DFT results

When the 197Au Mössbauer spectrum of Ti2FeAu (P4/mmm) is calculated with r2SCAN meta-GGA, the Au quadrupole splitting is -1.67 mm/s, the zz component of the Au electric-field-gradient tensor in its principal axis system is -15.7 ×10²¹ V/m² and the (Vxx − Vyy)/Vzz at the Au site is 0.00.
When the 193Ir Mössbauer spectrum of ZrIr₂Pd (P4/mmm) is calculated with r2SCAN meta-GGA, the Ir quadrupole splitting is 1.38 mm/s, the zz component of the Ir electric-field-gradient tensor in its principal axis system is 8.53 ×10²¹ V/m² and the (Vxx − Vyy)/Vzz at the Ir site is 0.55.
When the 197Au Mössbauer spectrum of Mg₃AgAu₂ (P4/mmm) is calculated with r2SCAN meta-GGA, the Au quadrupole splitting is -0.21 mm/s, the zz component of the Au electric-field-gradient tensor in its principal axis system is -1.99 ×10²¹ V/m² and the (Vxx − Vyy)/Vzz at the Au site is 0.00.
When the 197Au Mössbauer spectrum of Ba₈Ag₃Au₂ (Cmmm) is calculated with r2SCAN meta-GGA, the Au quadrupole splitting is 0.58 mm/s, the zz component of the Au electric-field-gradient tensor in its principal axis system is 5.14 ×10²¹ V/m² and the (Vxx − Vyy)/Vzz at the Au site is 0.66.